First-principles data

| formula | space group | method | result |
|---|---|---|---|
| CdSnF6 | R-3 | HSE06 | computed minimum direct band gap 6.25 eV; computed energy gap including spin-orbit interaction 6.24 eV; computed smallest direct gap including spin–orbit coupling (SOC) 6.24 eV |
| Tl2NiBr5 | I4mm | r2SCAN+U+rVV10 shifted to the HSE06 gap | zero-frequency electronic refractive index 3.58; electronic dielectric constant 12.8; refractive index at 589 nm 1.77; long-wavelength birefringence 1.587; birefringence value (Δn) at λ = 589 nm 0.377; threshold energy for direct absorption of 1 per micrometer 0.49 eV |